Calculated properties

tetragonal Nb₂RuB₂ (P4/mnc, #128) was studied in r2SCAN, where its volume equals 11.9 Å3/atom.
rhombohedral Zr₇I₆Br₈ (R3, #146) (temperature: 900, bands: hse06) was studied in Boltzmann transport at a constant relaxation time (r2SCAN's bands fitted to HSE06's, with spin-orbit coupling), where its thermopower of the undoped material at 900 K equals 70 μV K⁻¹.